Relaxed structures from a DFT study of Zn on Al's site at the Al core of the 90° Shockley partial in AlAs (F-43m)

They can include metastable forms and reference structures, such as a clean host or a free molecule. Learned potentials proposed many of the starting structures, and made any amorphous part.

The defect in the dipole's cell (Al287As288Zn, charge -1), relaxed in r2SCAN:
576
Lattice="19.6482 -19.728 0.0167 22.0094 19.728 -0.0284 0 0 16.0645" pbc="T T T"
Al 22.735 -16.026 0.013
As 15.681 -13.556 0.01
Al 18.01 -12.733 0.01
As 10.991 -10.262 0.023
As 17.979 -10.269 0.007
Al 20.303 -9.45 0.006
As 20.342 -6.986 0.006
As 27.229 -7.003 0.002
Al 22.66 -6.16 0.003
Al 29.538 -6.22 0.022
As 8.523 -3.675 0.021
As 22.795 -3.695 0
As 29.604 -3.75 0.018
Al 3.82 -2.876 0.037
Al 18.209 -2.87 0.001
As 18.584 -0.427 -0.006
Al 1.11 0.412 0.014
As 35.474 2.833 0.009
As 21.198 2.876 -0.005
Al 23.525 3.717 -0.007
Al 37.802 3.71 -0.015
Al 16.684 3.753 -0.001
As 30.653 6.122 0.039
As 16.754 6.196 0.007
As 23.637 6.174 -0.001
Al 19.049 7.001 0.001
Al 25.966 6.996 0.005
Al 32.991 6.981 0.005
As 12.154 9.418 -0.01
As 19.066 9.453 0.006
As 26.002 9.456 0.001
Al 14.455 10.212 0.028
Al 21.367 10.284 -0.003
Al 28.329 10.298 0.013
As 21.322 12.742 -0.008
As 28.304 12.756 0
Al 16.719 13.479 -0.002
Al 23.632 13.572 -0.008
Al 18.883 16.827 -0.023
As 3.437 -0.42 0.079
Al 7.912 0.39 0.073
Al 30.637 3.642 0.099
As 14.428 12.66 0.074
Al 31.92 -3.021 0.23
Al 13.969 0.609 0.254
As 32.476 -0.612 0.743
Al 11.641 0.589 1.362
As 34.777 -0.617 1.751
As 12.254 -3.572 1.86
As 28.852 -0.473 1.943
Al 24.374 0.431 1.935
As 10.966 2.925 1.921
As 16.977 -16.844 2.013
Al 19.295 -16.017 2.017
As 19.175 -13.558 2.015
As 26.064 -13.526 1.99
Al 14.481 -12.756 2.019
Al 21.488 -12.738 2.014
As 14.477 -10.276 2.014
As 21.452 -10.277 2.011
As 28.336 -10.279 1.997
Al 30.651 -9.53 2.009
Al 9.83 -9.381 2.035
Al 16.814 -9.445 2.017
Al 23.759 -9.45 2.011
As 30.642 -7.093 2.016
As 16.858 -6.977 2.021
As 23.79 -6.991 2.009
As 9.838 -6.897 2.021
Al 19.194 -6.159 2.015
Al 26.098 -6.187 2.006
Al 12.185 -6.052 1.952
As 5.034 -3.66 2.022
As 19.334 -3.696 2.019
As 26.198 -3.722 2.001
Al 35.149 -3.05 2.018
Al 21.671 -2.859 2.004
Al 28.503 -2.933 2.017
Al 14.689 -2.821 1.988
As 22.026 -0.408 1.987
Al 17.542 0.405 2.033
Al 39.324 0.431 1.968
As 4.221 2.874 1.999
As 17.768 2.867 2.007
As 24.697 2.881 1.992
Al 34.2 3.592 2.02
Al 6.488 3.749 1.962
Al 20.068 3.703 2.008
Al 27.062 3.688 2.002
Al 13.23 3.786 1.971
As 34.151 6.086 2.003
As 13.295 6.225 2.005
As 20.178 6.162 2.009
As 27.144 6.156 2.009
Al 8.712 7.005 1.957
Al 15.601 6.982 2.015
Al 22.485 7 2.008
Al 29.488 6.975 2.05
As 15.611 9.428 2.032
As 22.519 9.459 2.007
As 29.517 9.457 2.021
Al 17.906 10.25 2.015
Al 24.836 10.293 2.007
As 17.866 12.705 2.016
As 24.808 12.749 2
Al 20.157 13.547 2.002
Al 27.123 13.632 2.002
As 20.034 16.006 1.987
Al 22.327 16.846 1.983
As 21.987 19.303 1.984
Al 32.933 -6.312 2.123
Zn 7.37 -2.798 2.064
As 15.27 -0.426 2.065
Al 4.671 0.426 2.057
As 7.007 -0.353 2.187
As 31.766 2.786 2.154
As 32.89 -3.874 2.266
Al 31.081 0.415 2.477
As 11.792 -0.401 3.678
Al 11.174 -2.779 3.939
As 38.114 -0.424 3.918
Al 27.704 0.42 3.898
Al 35.74 0.418 3.887
As 20.443 -16.854 4.024
Al 22.747 -16.025 4.026
As 15.679 -13.565 4.022
As 22.629 -13.567 4.023
Al 18.008 -12.739 4.021
Al 24.929 -12.745 4.014
As 10.993 -10.271 4.033
As 17.982 -10.277 4.02
As 24.884 -10.291 4.016
Al 20.304 -9.455 4.019
Al 27.188 -9.499 4.008
Al 13.317 -9.394 4.014
As 27.185 -7.056 4.015
As 20.345 -6.994 4.017
As 13.339 -6.908 3.993
Al 29.5 -6.343 4.023
Al 22.66 -6.162 4.015
Al 15.696 -6.121 4.027
Al 8.696 -5.967 4.039
As 29.492 -3.921 4.008
As 36.282 -3.775 4.048
As 15.805 -3.655 4.036
As 22.789 -3.701 4.01
As 8.732 -3.484 4.036
Al 3.8 -2.886 3.994
Al 18.184 -2.853 4.023
Al 25.106 -2.877 4.005
As 3.442 -0.425 4.01
As 25.405 -0.421 3.976
Al 1.132 0.418 3.997
Al 14.082 0.383 4.038
Al 20.92 0.422 4.027
As 28.215 2.843 4.032
As 14.323 2.859 3.965
As 21.212 2.876 4.012
As 35.453 2.86 4.008
As 7.563 3.028 4.003
Al 16.618 3.682 4.006
Al 23.539 3.715 4.004
Al 37.798 3.702 3.986
Al 9.864 3.78 3.95
As 16.721 6.143 4.02
As 9.858 6.229 3.959
As 23.652 6.178 4.011
Al 12.154 7.01 4.008
Al 19.023 6.97 4.015
Al 25.981 7.011 4.014
Al 32.993 6.97 4.018
As 12.149 9.45 4.017
As 19.053 9.427 4.019
As 26.027 9.48 4.011
Al 14.463 10.203 4.047
Al 21.354 10.27 4.014
Al 28.358 10.344 4.018
As 21.314 12.729 4.009
As 28.368 12.824 3.999
Al 16.721 13.495 4.033
Al 23.623 13.563 4.001
As 23.491 16.019 3.997
Al 18.88 16.849 3.985
As 18.582 -0.41 4.08
Al 30.623 3.635 4.15
As 30.649 6.115 4.081
As 14.447 12.64 4.091
Al 8.024 0.616 4.239
Al 31.702 -3.046 4.268
As 31.19 -0.625 4.802
Al 10.344 0.598 5.364
As 28.878 -0.618 5.779
As 34.805 -0.482 5.927
Al 39.303 0.42 5.936
As 10.977 2.929 5.935
As 16.957 -16.853 6.024
Al 19.283 -16.027 6.029
As 19.166 -13.566 6.032
As 26.06 -13.522 6.04
Al 14.516 -12.719 6.03
Al 21.482 -12.746 6.031
As 14.494 -10.25 6.018
As 21.444 -10.284 6.03
As 28.337 -10.279 6.018
Al 23.751 -9.46 6.022
Al 30.646 -9.509 6.044
Al 9.834 -9.396 6.044
Al 16.828 -9.438 6.026
As 16.872 -6.977 6.021
As 23.775 -7.004 6.025
As 9.846 -6.914 6.037
Al 19.205 -6.16 6.024
Al 26.084 -6.216 6.025
Al 12.19 -6.057 6.024
As 26.159 -3.762 6.022
As 5.017 -3.692 6.011
As 19.344 -3.701 6.019
As 12.262 -3.572 6.025
Al 28.467 -3.039 6.005
Al 21.679 -2.864 6.021
Al 35.124 -2.947 6.038
Al 7.351 -2.818 6.003
As 22.042 -0.417 6.027
Al 24.357 0.443 6.004
As 4.217 2.87 6.023
As 17.746 2.864 6.019
As 24.682 2.891 6.019
Al 13.262 3.719 5.98
Al 20.059 3.694 6.015
Al 27.033 3.711 6.018
Al 6.488 3.755 6.033
As 13.29 6.174 6.001
As 20.173 6.157 6.022
As 27.135 6.173 6.028
As 34.198 6.164 6.025
Al 8.715 7 5.979
Al 15.591 6.966 6.03
Al 22.485 6.993 6.017
As 22.52 9.454 6.02
As 29.512 9.471 6.033
Al 17.907 10.235 6.028
Al 24.839 10.285 6.017
As 17.875 12.686 6.029
As 24.804 12.745 6.009
Al 20.159 13.552 6.014
Al 27.129 13.584 6
As 20.033 16.015 5.999
Al 22.326 16.855 5.998
As 22.002 19.315 5.972
As 30.64 -7.068 6.053
Al 32.941 -6.304 6.11
Al 14.666 -2.798 6.067
As 6.756 -0.414 6.096
Al 4.482 0.401 6.053
Al 17.376 0.416 6.072
Al 34.277 3.701 6.051
Al 29.476 6.996 6.064
As 15.608 9.415 6.052
As 32.907 -3.862 6.197
As 14.995 -0.35 6.186
As 31.944 2.837 6.173
Al 32.594 0.457 6.488
As 10.221 -0.406 7.674
Al 10.836 -2.788 7.93
Al 27.943 0.424 7.915
Al 35.962 0.398 7.887
Al 9.881 3.758 7.949
As 20.433 -16.856 8.04
Al 22.737 -16.029 8.042
As 15.681 -13.557 8.042
As 22.632 -13.564 8.039
Al 18.01 -12.734 8.042
Al 24.921 -12.702 8.033
As 17.98 -10.27 8.039
As 24.896 -10.25 8.033
Al 27.208 -9.461 8.026
Al 13.328 -9.424 8.032
Al 20.303 -9.45 8.038
As 13.372 -6.954 8.009
As 20.343 -6.986 8.038
As 27.229 -7.003 8.034
Al 22.661 -6.16 8.035
Al 8.618 -6.119 8.046
Al 15.72 -6.147 8.032
As 36.274 -3.799 8.026
As 15.86 -3.691 8.03
As 22.796 -3.695 8.032
Al 3.826 -2.865 8.03
Al 18.215 -2.869 8.034
Al 25.117 -2.863 8.024
As 18.586 -0.426 8.026
As 25.563 -0.416 7.953
As 38.262 -0.435 7.975
Al 1.105 0.413 8.043
Al 20.901 0.425 8.014
As 35.474 2.832 8.041
As 7.626 2.875 8.012
As 21.199 2.877 8.027
As 28.245 2.863 8.005
As 14.403 3.011 8.015
Al 23.526 3.718 8.025
Al 37.802 3.709 8.017
Al 16.686 3.754 8.03
As 9.852 6.206 7.982
As 16.755 6.197 8.039
As 23.638 6.176 8.031
Al 12.158 6.975 8.01
Al 19.05 7.002 8.033
Al 25.967 6.996 8.037
Al 32.992 6.977 8.037
As 12.153 9.417 8.022
As 19.068 9.454 8.039
As 26.002 9.458 8.032
Al 21.369 10.285 8.028
Al 28.331 10.29 8.042
As 21.325 12.744 8.024
As 28.302 12.751 8.023
Al 16.719 13.479 8.03
Al 23.636 13.571 8.018
As 23.516 16.03 8.006
Al 18.882 16.827 8.01
As 10.993 -10.266 8.055
Al 29.537 -6.22 8.055
As 29.604 -3.75 8.05
As 8.517 -3.667 8.051
As 3.439 -0.418 8.1
Al 7.925 0.395 8.065
Al 30.637 3.641 8.131
As 30.653 6.121 8.07
Al 14.455 10.211 8.06
As 14.428 12.66 8.106
Al 31.92 -3.021 8.262
Al 13.975 0.61 8.283
As 32.475 -0.612 8.775
Al 11.647 0.598 9.39
As 34.777 -0.617 9.783
As 12.263 -3.575 9.889
As 16.977 -16.844 10.045
Al 19.295 -16.017 10.05
As 19.174 -13.559 10.048
As 26.063 -13.528 10.023
Al 21.488 -12.739 10.046
As 14.479 -10.278 10.046
As 21.452 -10.278 10.043
As 28.336 -10.281 10.029
Al 30.65 -9.531 10.042
Al 16.816 -9.447 10.049
Al 23.758 -9.449 10.044
As 30.641 -7.094 10.048
As 23.789 -6.99 10.042
Al 19.197 -6.159 10.047
Al 26.098 -6.187 10.039
Al 12.195 -6.058 9.984
As 26.197 -3.722 10.033
Al 21.674 -2.859 10.037
Al 28.503 -2.934 10.049
Al 14.703 -2.819 10.018
As 28.852 -0.473 9.975
As 22.027 -0.408 10.019
Al 24.375 0.431 9.967
Al 39.322 0.431 10.001
As 4.225 2.866 10.031
As 10.968 2.928 9.951
As 17.769 2.868 10.039
As 24.697 2.881 10.024
Al 6.49 3.748 9.996
Al 20.069 3.705 10.04
Al 27.062 3.688 10.035
Al 13.233 3.788 10.003
As 34.152 6.083 10.034
As 13.295 6.226 10.037
As 20.18 6.165 10.041
As 27.144 6.155 10.041
Al 8.713 7.003 9.99
Al 15.602 6.983 10.047
Al 22.488 7.003 10.04
As 22.524 9.464 10.039
Al 17.907 10.251 10.047
Al 24.842 10.296 10.04
As 17.867 12.705 10.048
As 24.813 12.759 10.032
Al 20.158 13.547 10.034
Al 27.138 13.599 10.036
As 20.038 16.007 10.019
Al 22.331 16.848 10.014
As 21.988 19.303 10.016
Al 14.482 -12.759 10.052
Al 9.833 -9.393 10.066
As 16.861 -6.978 10.053
As 9.846 -6.905 10.054
As 5.032 -3.667 10.057
As 19.338 -3.696 10.052
Al 35.147 -3.05 10.05
Al 7.365 -2.795 10.091
As 15.273 -0.423 10.097
Al 4.645 0.416 10.086
Al 17.545 0.406 10.065
Al 34.2 3.589 10.053
Al 29.489 6.971 10.082
As 15.612 9.428 10.064
As 29.517 9.454 10.053
Al 32.932 -6.313 10.156
As 7.025 -0.345 10.211
As 31.766 2.785 10.187
As 32.888 -3.874 10.298
Al 31.081 0.415 10.509
As 11.791 -0.39 11.709
Al 27.704 0.42 11.931
Al 35.739 0.418 11.92
Al 24.928 -12.746 12.047
As 24.884 -10.291 12.048
Al 27.187 -9.5 12.041
Al 13.319 -9.398 12.046
As 27.185 -7.057 12.047
As 13.343 -6.91 12.024
Al 22.66 -6.162 12.047
As 29.491 -3.921 12.041
As 22.79 -3.701 12.043
Al 25.106 -2.877 12.038
Al 11.202 -2.766 11.96
As 25.404 -0.421 12.009
As 38.114 -0.424 11.95
Al 1.127 0.418 12.031
As 14.324 2.86 11.997
As 21.212 2.877 12.044
As 35.453 2.86 12.041
As 7.562 3.009 12.031
Al 16.62 3.683 12.039
Al 23.539 3.714 12.036
Al 37.798 3.702 12.019
Al 9.864 3.773 11.983
As 9.856 6.223 11.992
As 23.651 6.178 12.043
Al 12.152 7.007 12.04
Al 19.024 6.971 12.048
Al 25.98 7.009 12.046
Al 32.994 6.964 12.049
As 12.148 9.447 12.049
As 26.026 9.479 12.045
Al 21.356 10.27 12.047
As 21.316 12.73 12.041
As 28.364 12.814 12.041
Al 23.625 13.561 12.039
As 23.499 16.018 12.025
Al 18.879 16.849 12.016
As 20.443 -16.854 12.056
Al 22.749 -16.03 12.062
As 15.679 -13.565 12.055
As 22.629 -13.57 12.054
Al 18.008 -12.74 12.054
As 10.996 -10.278 12.064
As 17.982 -10.278 12.053
Al 20.304 -9.455 12.051
As 20.346 -6.994 12.05
Al 29.5 -6.343 12.056
Al 15.7 -6.122 12.058
Al 8.692 -6.001 12.067
As 36.281 -3.775 12.079
As 15.809 -3.656 12.067
As 8.717 -3.489 12.067
Al 3.803 -2.875 12.064
Al 18.188 -2.852 12.055
As 3.445 -0.422 12.051
As 18.582 -0.41 12.112
Al 14.087 0.385 12.071
Al 20.921 0.423 12.06
As 28.215 2.843 12.065
As 16.722 6.144 12.052
As 30.65 6.114 12.114
As 19.054 9.428 12.051
Al 14.462 10.202 12.079
Al 28.358 10.331 12.054
As 14.446 12.639 12.123
Al 16.72 13.495 12.064
Al 30.623 3.634 12.182
Al 31.702 -3.046 12.301
Al 8.039 0.605 12.312
As 31.19 -0.625 12.834
Al 10.361 0.592 13.426
As 28.878 -0.618 13.812
Al 28.466 -3.039 14.038
As 34.805 -0.482 13.959
Al 24.357 0.443 14.036
Al 39.304 0.42 13.968
As 10.978 2.931 13.97
Al 13.263 3.719 14.014
Al 20.059 3.694 14.048
As 13.289 6.174 14.034
Al 8.715 6.999 14.013
As 24.803 12.743 14.046
Al 20.158 13.552 14.047
As 20.033 16.015 14.027
Al 22.325 16.855 14.031
As 22.002 19.315 14.006
As 16.957 -16.853 14.056
Al 19.283 -16.028 14.063
As 19.166 -13.566 14.064
As 26.061 -13.525 14.069
Al 14.515 -12.719 14.063
Al 21.481 -12.746 14.063
As 14.493 -10.25 14.051
As 21.444 -10.284 14.061
As 28.337 -10.28 14.05
Al 23.751 -9.46 14.054
Al 30.646 -9.51 14.076
Al 9.835 -9.4 14.07
Al 16.828 -9.438 14.059
As 30.64 -7.068 14.085
As 16.871 -6.976 14.054
As 23.775 -7.004 14.057
As 9.848 -6.919 14.064
Al 32.941 -6.304 14.142
Al 19.204 -6.159 14.057
Al 26.084 -6.216 14.057
Al 12.19 -6.057 14.052
As 26.159 -3.762 14.055
As 5.012 -3.694 14.064
As 19.343 -3.701 14.053
As 12.258 -3.572 14.052
Al 21.678 -2.864 14.054
Al 35.125 -2.947 14.069
Al 7.346 -2.825 14.088
Al 14.663 -2.797 14.093
As 6.755 -0.419 14.145
As 22.042 -0.417 14.06
Al 4.482 0.4 14.104
Al 17.375 0.415 14.105
As 4.217 2.869 14.059
As 17.745 2.864 14.052
As 24.682 2.89 14.051
Al 27.033 3.711 14.051
Al 34.277 3.701 14.084
Al 6.49 3.751 14.066
As 20.173 6.156 14.054
As 27.135 6.172 14.061
As 34.198 6.164 14.058
Al 15.591 6.966 14.062
Al 22.484 6.992 14.051
Al 29.476 6.994 14.098
As 15.608 9.415 14.084
As 22.519 9.453 14.053
As 29.512 9.469 14.069
Al 17.906 10.235 14.06
Al 24.838 10.284 14.053
As 17.875 12.686 14.06
Al 27.127 13.582 14.05
As 32.907 -3.862 14.229
As 14.993 -0.35 14.219
As 31.944 2.837 14.206
Al 32.594 0.457 14.521
As 10.209 -0.413 15.718
Al 27.943 0.424 15.948
Al 35.963 0.398 15.92
As 13.368 -6.95 16.041
Al 10.811 -2.805 15.958
As 25.562 -0.416 15.985
As 38.263 -0.435 16.007
Al 20.9 0.424 16.046
As 7.626 2.878 16.041
As 28.245 2.864 16.037
As 14.402 3.009 16.048
Al 9.878 3.759 15.985
As 9.854 6.207 16.016
Al 12.158 6.975 16.044
As 23.504 16.029 16.035
As 20.433 -16.856 16.073
As 22.632 -13.561 16.07
Al 24.923 -12.703 16.064
As 24.897 -10.251 16.064
Al 27.208 -9.46 16.058
Al 13.325 -9.42 16.064
Al 8.62 -6.099 16.067
Al 15.716 -6.145 16.064
As 36.275 -3.799 16.057
As 15.852 -3.69 16.062
Al 25.116 -2.863 16.056
